Computed values

| Formula | Case | Theory | Remark | Result |
|---|---|---|---|---|
| bare RuAl(110) | ordered monolayer of the carboxylic acid C19H38O2 (R-COOH → RCOO* + ½ H2, R = octadecyl), 3.99 molecules per nm², 1 per cell | r2SCAN+rVV10 on rev-vdW-DF2 geometries | not checked against measurements; r2SCAN+rVV10's magnetism here may be an artefact | reaction energy per molecule relative to the uncoated surface and gas-phase molecules (negative = favorable) -2.84 eV; bare-substrate work function 4.80 eV |
| Si(110), with one H on each top Si atom | ordered monolayer of the alkyne C14H26 (Si-H* + R-C≡CH → Si-CH=CHR*, R = dodecyl), 3.19 molecules per nm², 2 per cell | optB88-vdW on rev-vdW-DF2 geometries | not checked against measurements | reaction energy per molecule relative to the uncoated surface and gas-phase molecules (negative = favorable) -3.36 eV |
| bare rutile SnO2(110) | ordered monolayer of the phosphonic acid C12H27O3P (R-PO(OH)2 → RPO3H* + H*, R = dodecyl, H* on a surface anion), 4.66 molecules per nm², 2 per cell | optB88-vdW on rev-vdW-DF2 geometries | not checked against measurements; sensitive to the slab's thickness; not every molecule is bonded to the surface | reaction energy per molecule relative to the uncoated surface and gas-phase molecules (negative = favorable) -4.00 eV |
| bare wurtzite ZnO(10-10) | ordered monolayer of the amine C12H27N (R-NH2 → RNH2*, R = dodecyl), 3.98 molecules per nm², 2 per cell | rev-vdW-DF2 | not checked against measurements | reaction energy per molecule relative to the uncoated surface and gas-phase molecules (negative = favorable) -2.25 eV; reaction energy per unit area relative to the uncoated surface and gas-phase molecules (negative = favorable) -8.9 eV/nm² |